Formula	Symmetry	System	Method	Density of states within about 0.2 eV of the Fermi energy [states/eV per atom]
Co2NiSi6	P-3m1	(11-20) facet, film thickness 7.5 Å	DFT (r2SCAN)	0.509